Computed values

With r2SCAN+U, we obtain for the scandium chromium oxide Sc3CrO6 (No. 148) a theoretical electronic band gap of 3.3 eV.
Calculations on the lanthanum vanadium oxide La11V12O36 (No. 1) with r2SCAN+U yield a theoretical electronic band gap of 0.5 eV.
Calculations on the strontium chromium fluoride SrCrF4 (No. 140) with r2SCAN+U yield a theoretical electronic band gap of 3.2 eV.
Calculations on CuAu-ordered CuInTe2 (No. 115) with r2SCAN+rVV10 yield a theoretical electronic band gap of 0.3 eV. Experimentally, CuInTe2 (I-42d) has a band gap of 0.96 eV (approximate).
With DFT-r2SCAN, we obtain for BaGeB2Se6 (No. 1) a theoretical electronic band gap of 2.1 eV.
Calculations on the molybdenum iron silicide MoFeSi (No. 216) with DFT-r2SCAN yield a theoretical electronic band gap of 0.0 eV.
Calculations on In7RhGeO8 (No. 216) with DFT-r2SCAN yield a theoretical electronic band gap of 1.1 eV.
Calculations on MnGa2Cl8 (Pc) with r2SCAN+U+rVV10 yield a theoretical electronic band gap of 4.3 eV.
Calculations on the barium gallium hydride BaGa2H2 (No. 164) with DFT-r2SCAN yield a theoretical electronic band gap of 0.0 eV.
With DFT-r2SCAN, we obtain for the rubidium scandium fluoride RbSc3F10 (No. 51) a theoretical electronic band gap of 6.4 eV.
Calculations on TlSb4F13 (No. 82) with DFT-r2SCAN yield a theoretical electronic band gap of 5.2 eV.
With DFT-r2SCAN, we obtain for CaCuSF (No. 129) a theoretical electronic band gap of 2.1 eV.
With DFT-r2SCAN, we obtain for Li3NbO4 (Pmn21) a theoretical electronic band gap of 5.8 eV.
With r2SCAN+rVV10, we obtain for Ba2Bi2O2Te3 (No. 12) a theoretical electronic band gap of 1.5 eV.